When randomly placed N vacancies in TiN (Fm-3m) (2.9 per 100 lattice sites, or 6% of the N sites) is calculated with r2SCAN on PBEsol geometries, the density of states at the Fermi level is 0.39 states/(eV atom).

When an In atom (neighbours O at 2.09, 2.12, 2.17, 2.22 and 2.31 Å; nearest metal Ga at 3.18 Å; 4.7 Å from the defect) at an O vacancy (charge +1; the missing O was bonded to 3 Ga; nearest metals Ga at 2.0 Å, Ga at 2.1 Å, Ga at 2.4 Å, Ga at 2.8 Å and Ga at 3.3 Å) in amorphous In-Ga oxide (In:Ga = 1:2) is calculated with LAK on r2SCAN geometries (remark: a learned potential made the glass; this form is never the stable one in HSE06), the s-projected atomic spin population (PAW sphere) is 0.004 electrons, the p spin population ρ_p inside the atom's PAW sphere is 0.001 electrons and the on-site d spin population (PAW sphere) is 0.001 electrons.

We ran ωB97M-V/C-PCM//B3LYP-D4 on H₂O₂ + Si(SiH₃)(OSiH₃)₃ → H₂O + Si(OSiH₃)₄ (in water) (1 M undissociated species in pure water, implicit solvent only) (remark: checked against only a few measurements) and found that its ΔG at 25 °C is -548.3 kJ/mol.

We ran r²SCAN on interstitial H in amorphous In-Ga oxide (In:Ga = 1:5) (charge -1, as a hydroxyl whose O is bonded to Ga at 1.98 Å, In at 2.11 Å, with the next O 1.7 Å from H) (remark: a learned potential made the glass; this method's wavenumbers just missed their lab check) and found that its O-H stretching vibration wavenumber without anharmonic correction is 3303 cm⁻¹, its O-H bond length is 0.984 Å and its Bader atomic charge of H is 0.61 e.

We ran B2GP-PLYP-D3(BJ)//ωB97X-D3(BJ) on the gas-phase dissociative ionization e⁻ + Si(O)Me2 → SiMe2 + O⁺ + 2 e⁻ (remark: not checked against measurements) and found that its reaction threshold energy from thermochemistry at 0 K is 20.25 eV.

We ran r²SCAN on interstitial H near the interface of Al2O3 on Al0.25Ga0.75N(0001) (1.4 Å into the amorphous Al2O3 from interface 1, the Ga face, (0001), of Al0.25Ga0.75N against Al2O3, bonded to 1 H at charge +1, bonded to 1 Al + 1 Ga at charge -1) (remark: one site in one model; shallow levels aren't counted; the defect moves or rebonds away from this site; its depth differs with its charge) and found that its stable defect charge at E_F − E_V = 0, with E_V that of Al₀.₂₅Ga₀.₇₅N is 1 e and its q (E_F at Al₀.₂₅Ga₀.₇₅N CBM) is -1 e.

When the electrode reaction [RuF(OH)₂(H₂O)₃]⁺ + e⁻ = [RuF(OH)₂(H₂O)₃] in aqueous solution is calculated with r2SCAN-D4/SMD//B3LYP-D4 with 12 explicit outer waters (remark: the method's mean absolute error on like measurements is 0.30 V), the E⁰ vs. standard hydrogen electrode is 0.33 V.

When the gas-phase reaction AlMe2(NEt2) → AlMe2 + NEt2 is calculated with a collision-limit estimate on r2SCAN-D4//PBE0-D3(BJ) (remark: not checked against measurements), the log10 of an upper bound on the high-pressure rate constant in s⁻¹ at 200 °C is -20.3, the log10 of an upper bound on the high-pressure rate constant in s⁻¹ at 300 °C is -13.3 and the log10 of an upper bound on the high-pressure rate constant in s⁻¹ at 400 °C is -8.5.

When an O atom (neighbours Ga at 1.84 Å (which has 4 O), Zn at 1.98 Å (4 O), Zn at 2.15 Å (4 O), In at 2.20 Å (5 O)) in a-InGaZnO₄ obtained at a quenching rate of 270 K ps⁻¹ (pristine structure from quench run 2) is calculated with r2SCAN ΔSCF (remark: not checked against measurements; a learned potential made the glass), the O 1s core-level shift (CLS) from the mean O binding energy in the pristine film is 0.35 eV.

When the gas-phase dissociative ionization e⁻ + FeCl2(CO)2 → FeCl2(CO)⁺ + CO + 2 e⁻ is calculated with PBE0-D3(BJ)//ωB97X-D3(BJ) (remark: not checked against measurements), the reaction threshold energy from thermochemistry at 0 K is 10.01 eV.

When the second transition state in the aqueous cleavage of the In-P bond of In(OH)2(H2O)-PH2 (a cluster model of InP) by acid hydrolysis with H3O⁺ (3 further explicit waters, etchant at 1 mol/L, hydrolysis; at this point: In-P breaks) is calculated with ωB97M-V/SMD//B3LYP-D4, the WBI of the In–P bond to the leaving group is 0.12, the intrinsic atomic orbital (IAO) charge on the In center is 1.60 e and the IAO-derived partial atomic charge on the P being displaced is 0.07 e.

We ran HSE06 on Cu2Al3 (P-3m1) (remark: not checked against measurements) and found that its (ρ₀λ)_a, constant mean free path is 13.1 ×10⁻¹⁶ Ω m², its (ρ₀λ)_c, constant mean free path is 15.0 ×10⁻¹⁶ Ω m² and its direction-averaged ρ₀λ product (constant mean free path approximation) is 13.7 ×10⁻¹⁶ Ω m².

We ran HSE06 ΔSCF on r2SCAN geometries on W on Si's site in 4H-SiC (P63mc) (4H polytype, charge +2, on the Si site with 4 C at 1.88 to 1.89 Å, atom: W with 4 C at 1.96 Å, part of the defect) (remark: such values missed their lab check, which had only other elements) and found that its W 4f BE shift referenced to the W_i defect with charge 0 is 4.74 eV.

We ran ωB97X-D3(BJ) on gaseous RuCpEt(CO)⁻ (doublet, rearranged, anion of: carbonyl(cyclopentadienyl)(ethyl)ruthenium) and found that its Ru-C distance (min.) is 1.809 Å.

When a surface Ru atom (bonded to 9 Ru, and to Cl of the adsorbate; level with the adsorbate-free surface's top heavy atom; one of 4 alike) beside intact adsorbed TaCl5 on uncovered (0001) face of ruthenium (adsorbed at a surface density of 0.99 × 10¹⁴ per cm²) is calculated with r2SCAN on r2SCAN+rVV10 geometries, the atoms-in-molecules (AIM) charge on Ru in the ground state is 0.05 e, the net Bader charge of the core-ionized ruthenium atom, core-hole charge included is -0.22 e and the highest minus lowest initial-state Ru 3d5/2 core-level shift (CLS) among like atoms is 0.05 eV.

We ran r2SCAN-D4//ωB97X-D3(BJ) on the MnOF + O⁺ + 2e⁻ channel in the electron ionization of gas-phase MnO₂F (remark: not checked against measurements; a ground state's spin is unsure) and found that its reaction threshold energy from thermochemistry at 0 K is 18.41 eV.

When the decomposition CH₄* → CH₃* + H* over MnP-structured RhSi (011), Si termination, axes b < a < c is calculated with rev-vdW-DF2, the TS C···H distance (bond cleavage) is 1.44 Å, the modulus of the imaginary harmonic frequency of the transition structure on a rigid slab is 1131 cm⁻¹, the net Bader charge of the adsorbate at the transition state is -0.29 e and the ZPE correction to the forward barrier is -0.12 eV.

We ran ωB97M-V//ωB97X-D3(BJ) on gaseous Co(SiH3)(CO) (name: carbonyl(silyl)cobalt) (remark: not checked against measurements; the double hybrid and the other functionals disagree; spin-contaminated) and found that its vertical electron detachment energy of the anion is 1.69 eV.

We ran r2SCAN+rVV10 on Zr(NMe2)4 adsorbed on bare NiSi(010), in the setting Pnma, whose b is the shortest axis (non-dissociative adsorption, θ = 0.44 nm⁻²) (remark: partly dissociated, with a bond stretched by over 18%; the thin slab distorts; the surface is metastable, as it has a lower form) and found that its shortest Zr_ads–Si_surf bond distance is 3.01 Å, its shortest Zr_ads–Ni_surf bond distance is 2.98 Å, its shortest N_ads–Si_surf bond distance is 1.84 Å, its maximum adsorption-induced Zr–N bond length change is 0.384 Å, its maximum adsorption-induced C–N bond length change is 0.047 Å and its maximum adsorption-induced C–H bond length change is -0.012 Å.

We ran r2SCAN+rVV10 on free-standing monolayer 1H-MoS₂ with a 21.8°, Mo-Mo-bonded 5-7 tilt boundary and one adsorbed Na atom (remark: not checked against measurements) and found that its barrier to cross the sheet from its landing position is 4.71 eV.

We ran HSE06 on a regular In-O bond near the interface of amorphous Al2O3 on amorphous InGaZnO4 (3.3 Å into the amorphous InGaZnO4 from interface 2, total charge 0, reaction: In-O + H2 → In-H + H-O) (remark: one path at one site in one model; may include a change elsewhere in the stack; the products have a lower arrangement; not checked against measurements) and found that its back-reaction barrier, E_b,rev is 0.29 eV and its total-energy change from initial to final state is 0.66 eV.

We ran CCSD(T)//ωB97X-D3(BJ) on the SiBr⁺ + O + 2e⁻ channel in electron ionization of gaseous SiOBr (remark: not checked against measurements) and found that its reaction threshold energy from thermochemistry at 0 K is 12.84 eV.

When α-quartz SiO₂(0001) with 9.7 geminal silanols per nm², after replacing 3.5 OH per nm² by F (A = 1.44 nm² per surface cell) is calculated with HSE06//r2SCAN+rVV10, the shift of the vacuum level from the unmodified surface, relative to the potential deep in the slab is 0.20 eV.

When an isolated system of one neutral cesium atom and one neutral mercury atom (lowest state found, E(AB) − E(A) − E(B)) is calculated with scalar-relativistic MP2 (remark: not checked against measurements), the V(r = 2.8 Å) is 0.975 eV, the V(r = 3 Å) is 0.510 eV, the V(r = 3.25 Å) is 0.196 eV, the V(r = 3.5 Å) is 0.046 eV and the V(r = 3.75 Å) is -0.020 eV.

We ran HSE06 on Cu at a substitutional site in diamond cubic elemental silicon (charge 0, spin 1/2, about Cs symmetry, nucleus: Si with 4 Si at 2.35 to 2.36 Å, 3.86 Å from the atom with the most spin, mean of 2 alike) (remark: not the lowest state that a search found; not HSE06's ground state; may be spin-contaminated; sensitive to the k-mesh; the isotropic part lacks core polarization) and found that its ²⁹Si Fermi contact term is -13.9 MHz and its ²⁹Si anisotropic HFCC A_aniso (A∥ = A_iso + 2A_aniso) is -4.33 MHz.

When an In atom (neighbours O at 2.13, 2.13, 2.20 and 2.33 Å; nearest metal Zn at 3.07 Å; 2.05 Å from the defect) with the most spin in its sphere at an O vacancy (charge +1; the missing O was bonded to 3 In; nearest metals In at 2.1 Å, In at 2.3 Å, In at 3.0 Å, Zn at 3.4 Å and Zn at 3.4 Å) in amorphous multicomponent oxide with In, Ga and Zn cations in a mole ratio of 3:1:2 is calculated with r²SCAN (remark: a learned potential made the glass; it may ionize in a larger cell; this form is never the stable one in HSE06), the s-projected atomic spin population (PAW sphere) is 0.137 electrons, the p spin population ρ_p inside the atom's PAW sphere is 0.077 electrons and the on-site d spin population (PAW sphere) is -0.001 electrons.

We ran RPBE-D3//r2SCAN+rVV10 on NH₃ adsorbed on chlorinated rutile TiO₂(110) with 2.6 terminal and 2.6 bridging Cl per nm² (non-dissociative adsorption, θ = 0.87 nm⁻²) (remark: not checked against measurements; depends on the slab's thickness) and found that its adsorption energy E_ads (negative = exothermic) is -1.40 eV.

We ran scalar-relativistic MP2 on an isolated pair of neutral Co and Zr atoms (lowest electronic state found, relative to the separate atoms) (remark: not checked against measurements) and found that its V(r = 0.35 Å) is 4754.2 eV, its V(r = 0.4 Å) is 3311.4 eV, its V(r = 0.45 Å) is 2369.9 eV, its V(r = 0.5 Å) is 1727.3 eV, its V(r = 0.6 Å) is 971.6 eV and its V(r = 0.7 Å) is 529.4 eV.

When a Zn atom (bonded to 4 O at 1.91 to 2.20 Å) in amorphous multicomponent oxide with In, Ga and Zn cations in a mole ratio of 5:1:3 (pristine structure from quench run 1) is calculated with r2SCAN with semicore states (remark: such values missed their lab check; a learned potential made the glass), the ⁶⁷Zn quadrupolar coupling constant C_Q is 33.1 MHz.

We ran rev-vdW-DF2 on Br/C54-TiSi₂(111) (Si-terminated, 17.6 preadsorbed Si/nm²) (lateral cell area: 1.36 nm²) (remark: the surface itself rearranges; the layer rearranges into a lower form than its reference; the layer has a lower arrangement that the search missed; the search may have missed a lower arrangement of the layer) and found that its Bader charge on the adsorbate (net) is -0.65 e, its Δφ on adsorption is 0.21 eV and its highest unscaled harmonic adsorbate frequency ω_max is 192 cm⁻¹.

When single Ru atom on suspended pristine single-layer h-BN, 2% biaxial tension applied (at the first-order saddle point of the penetration path) is calculated with r2SCAN+rVV10, the distance from the sheet's mid-plane is 0.16 Å, the QTAIM charge of Ru is 0.30 e, the local magnetic moment on the Ru atom from Hirshfeld partitioning is 1.47 μB, the total spin moment of the cell is 2 μB, the shortest ruthenium–boron distance is 1.91 Å and the shortest ruthenium–nitrogen distance is 1.95 Å.

When the reaction I(g) → I(surface) on RuAl (110) surface, bare before adsorption, with 12.0 × 10¹⁴ I atoms/cm² adsorbed (A = 1.00 nm² per surface cell) is calculated with rev-vdW-DF2//r2SCAN+rVV10 (remark: r2SCAN+rVV10 missed its lab check; a rebuilt layer, which a real surface needn't reach; r2SCAN+rVV10's magnetism here may be an artefact), the mean energy change of the reaction on going from zero to this coverage is -2.30 eV.